Formula	Space group	Case	Theory	Result
rhombohedral aluminium arsenide	R-3m, rhombohedral	-	SCAN	density of electronic states g(E) within roughly 0.2 eV on either side of the Fermi level 0.360 states/eV per atom; mean Fermi speed 7.487 10⁵ m/s
NiAs-type MoN	P63/mmc	+0.75% uniaxial strain along [0001]	DFT-PBEsol	density of electronic states g(E) within roughly 0.2 eV on either side of the Fermi level 0.479 states/eV per atom; mean Fermi speed 6.974 10⁵ m/s; uniaxial stress (+ tensile, − compressive) 5.102 GPa